Computed values

r2SCAN meta-GGA predicts that a free-standing 1.86 nm thick (0001) film of Ti (space group P63/mmc) (8 atomic layers, 300 K, current along [1-100]) (remark: not checked against measurements; magnetic here, unlike the bulk, perhaps spuriously; functionals differ widely on its moments) has a ballistic conductance per width (Fermi level shifted by -0.2 eV) of 11.7 G₀/nm, a ballistic conductance per width (Fermi level shifted by -0.1 eV) of 11.9 G₀/nm, a ballistic conductance per width (Fermi level shifted by +0.1 eV) of 16.1 G₀/nm and a ballistic conductance per width (Fermi level shifted by +0.2 eV) of 20.0 G₀/nm. RPBE on rescaled r2SCAN geometries gives a free-standing 0.43 nm thick (10-11) film of NbSi2 (space group P6222) (11 atomic layers, both faces Si-terminated and cut 0.67 Å above the next Si layer, 300 K, current along [11-2-3]) (remark: not checked against measurements; the relaxation wasn't fully converged; functionals differ widely on its moments; very sensitive to the Fermi level) a ballistic conductance per width of 1.16 G₀/nm, a ballistic conductance per cross-sectional area of 0.207 ×10¹⁵ S/m², a ratio to the bulk's ballistic conductance per area of 0.564, a ratio to the bulk's conductivity (at the same constant relaxation time) of 0.186 and a share of the ballistic conductance in the majority spin channel of 44 %. RPBE on rescaled r2SCAN geometries predicts that a free-standing 1.07 nm thick (10-11) film of VSi2 (space group P6222) (23 atomic layers, both faces Si-terminated and cut 0.60 Å above the next Si layer, 300 K, current along [1-210]) (remark: not checked against measurements; functionals differ widely on its moments) has a ballistic conductance per width of 3.58 G₀/nm, a ballistic conductance per cross-sectional area of 0.255 ×10¹⁵ S/m², a ratio to the bulk's ballistic conductance per area of 0.612 and a ratio to the bulk's conductivity (at the same constant relaxation time) of 0.363. r2SCAN meta-GGA predicts that a self-supporting film (orientation (110), thickness 0.21 nm) of AuAl₂ (space group Fm3̄m, #225) (1-atomic-layer slab, [001] transport direction, 300 K) (remark: not checked against measurements) has a ballistic conductance per width (Fermi level shifted by -0.2 eV) of 3.41 G₀/nm, a ballistic conductance per width (Fermi level shifted by -0.1 eV) of 3.62 G₀/nm, a ballistic conductance per width (Fermi level shifted by +0.1 eV) of 3.43 G₀/nm and a ballistic conductance per width (Fermi level shifted by +0.2 eV) of 2.90 G₀/nm. r2SCAN meta-GGA gives a self-supporting film (orientation (110), thickness 1.14 nm) of Cu (space group Fm3̄m, #225) (slab of 9 atomic layers, ordered N adlayer (5.5 atoms/nm²) on the top surface, 300 K, transport along [11̄0]) (remark: not checked against measurements; the adsorbed layer is unstable against desorbing as molecules) a ballistic conductance per width (Fermi level shifted by -0.2 eV) of 7.99 G₀/nm, a ballistic conductance per width (Fermi level shifted by -0.1 eV) of 9.00 G₀/nm, a ballistic conductance per width (Fermi level shifted by +0.1 eV) of 8.62 G₀/nm and a ballistic conductance per width (Fermi level shifted by +0.2 eV) of 7.81 G₀/nm. r2SCAN meta-GGA predicts that a self-supporting film (orientation (100), thickness 1.42 nm) of Mo₃Al (space group Pm3̄n, #223) (11-layer slab, Al/Mo-terminated on both sides, transport along the lower-conductivity in-plane <100> direction at 300 K) (remark: not checked against measurements) has a ballistic conductance per width of 9.42 G₀/nm, a ballistic conductance per cross-sectional area of 0.513 ×10¹⁵ S/m², a ratio to the bulk's ballistic conductance per area of 0.891 and a ratio to the bulk's conductivity (at the same constant relaxation time) of 0.726. r2SCAN meta-GGA gives a self-supporting film (orientation (112̄0), thickness 0.68 nm) of Ru (space group P6₃/mmc, #194) (slab of 5 atomic layers, ordered Cl adlayer (5 atoms/nm²) on the top surface, 300 K, transport along [0001]) (remark: not checked against measurements; magnetic here, unlike the bulk, perhaps spuriously; functionals differ widely on its moments) a ballistic conductance per width of 7.35 G₀/nm, a ballistic conductance per cross-sectional area of 0.841 ×10¹⁵ S/m², a ratio to the bulk's ballistic conductance per area of 0.501, a ratio to the bulk's conductivity (at the same constant relaxation time) of 0.211, a share of the ballistic conductance in the majority spin channel of 52 % and a ratio to the clean film's ballistic conductance (along the same crystal direction) of 0.758. PBEsol on rescaled r2SCAN geometries gives a self-supporting film (orientation (110), thickness 1.14 nm) of TiSi₂ (space group Cmcm, #63) (20 atomic layers, symmetric Si termination, as-cut d_12 = 0.40 Å to the subsurface Si layer, T = 300 K, I ∥ [001]) (remark: not checked against measurements) a ballistic conductance per width (Fermi level shifted by -0.2 eV) of 4.84 G₀/nm, a ballistic conductance per width (Fermi level shifted by -0.1 eV) of 4.17 G₀/nm, a ballistic conductance per width (Fermi level shifted by +0.1 eV) of 3.82 G₀/nm and a ballistic conductance per width (Fermi level shifted by +0.2 eV) of 3.86 G₀/nm. r2SCAN meta-GGA predicts that a free-standing 1.3 nm thick (0001) film of TaN (space group P-6m2) (9 atomic layers, both faces Ta-terminated, with 6.7 F atoms/nm² adsorbed in an ordered layer on the top face, 300 K, current along [11-20]) (remark: not checked against measurements; a slightly lower magnetic state may exist) has a ballistic conductance per width of 5.17 G₀/nm, a ballistic conductance per cross-sectional area of 0.308 ×10¹⁵ S/m², a ratio to the bulk's ballistic conductance per area of 8.62 and a ratio to the bulk's conductivity (at the same constant relaxation time) of 6.94. RPBE on rescaled r2SCAN geometries predicts that a self-supporting film (orientation (001), thickness 1.11 nm) of NiSi (space group Pnma, #62) (16 atomic layers, Si termination top and bottom, bulk-truncated d_12(Si–Ni) = 0.59 Å, ordered O adatoms (5.9 nm⁻²) on the top face only, 300 K, I ∥ [100]) (remark: not checked against measurements) has a ballistic conductance per width of 6.87 G₀/nm, a ballistic conductance per cross-sectional area of 0.470 ×10¹⁵ S/m², a ratio to the bulk's ballistic conductance per area of 0.738, a ratio to the bulk's conductivity (at the same constant relaxation time) of 0.463 and a ratio to the clean film's ballistic conductance (along the same crystal direction) of 1.13. PBEsol on rescaled r2SCAN geometries predicts that a self-supporting film (orientation (110), thickness 0.22 nm) of Os₂Al₃ (space group I4/mmm, #139) (1-atomic-layer slab, [11̄1̄] transport direction, 300 K) (remark: not checked against measurements) has a ballistic conductance per width of 2.46 G₀/nm, a ballistic conductance per cross-sectional area of 0.868 ×10¹⁵ S/m², a ratio to the bulk's ballistic conductance per area of 2.80, a ratio to the bulk's conductivity (at the same constant relaxation time) of 3.24 and a share of the ballistic conductance in the majority spin channel of 53 %. PBEsol + non-self-consistent spin-orbit coupling on rescaled r2SCAN geometries predicts that a free-standing 1.05 nm thick (100) film of OsAl (space group Pm-3m) (7 atomic layers, both faces Al-terminated, 300 K, current along [010]) (remark: not checked against measurements) has a ballistic conductance per width of 12.1 G₀/nm, a ballistic conductance per cross-sectional area of 0.898 ×10¹⁵ S/m², a ratio to the bulk's ballistic conductance per area of 0.741 and a ratio to the bulk's conductivity (at the same constant relaxation time) of 0.578.